Simulation summary

Task: estimate the PBE+D4 result for beta-cristobalite silicon dioxide(110) [No. 122] (7.1 Å thick).
Answer: CBM depth below vacuum 4.02 eV
Experimentally, SiO2 (amorphous) has an electron affinity of 0.9 eV (300 K, approximate).